First-principles data

1. SiCl$_3$⁻ formation from gaseous Hf(SiCl$_3$)Cl$_3$ by electron-induced ion-pair dissociation, leaving HfCl$_3$⁺: ωB97M-V//ωB97X-D3(BJ) (remark: not checked against measurements) thermochemical threshold at 0 K 7.56 eV
2. gas-phase dissociative ionization e⁻ + MoCp2Cl2 → MoCp2Cl⁺ + Cl + 2 e⁻: PBE0-D3(BJ)//ωB97X-D3(BJ) (remark: not checked against measurements; a ground state's spin is unsure) thermochemical threshold at 0 K 9.12 eV
3. gas-phase ion-pair formation e⁻ + HfCl4(PMe3) → HfCl4⁻ + PMe3⁺ + e⁻: PBE0-D3(BJ)//ωB97X-D3(BJ) (remark: not checked against measurements) thermochemical threshold at 0 K 7.58 eV
4. electron ionization of gaseous Pb(OH)$_4$ with neutral loss of Pb(OH)$_3$ to leave OH⁺ and 2 free electrons: B2GP-PLYP-D3(BJ)//ωB97X-D3(BJ) (remark: not checked against measurements) thermochemical threshold at 0 K 15.35 eV
5. gas-phase ion-pair formation e⁻ + BH2Me → BHMe⁺ + H⁻ + e⁻: CCSD(T)//ωB97X-D3(BJ) (remark: not checked against measurements) thermochemical threshold at 0 K 10.69 eV
6. Br⁻ formation from gaseous AsHBr$_2$ by electron-induced ion-pair dissociation, leaving AsHBr⁺: ωB97M-V//ωB97X-D3(BJ) (remark: not checked against measurements) thermochemical threshold at 0 K 8.00 eV
7. the gas-phase dissociative electron attachment e⁻ + SiCl3(acac) → SiCl3 + acac⁻, acac: acetylacetonato: r²SCAN-D4//ωB97X-D3(BJ) (remark: not checked against measurements) thermochemical threshold at 0 K 1.22 eV
8. the gas-phase dissociative electron attachment e⁻ + GaMe(OH2) → Ga(OH2)⁻ (as loosely held pieces) + CH3: PBE0-D3(BJ)//ωB97X-D3(BJ) (remark: not checked against measurements) thermochemical threshold at 0 K 2.06 eV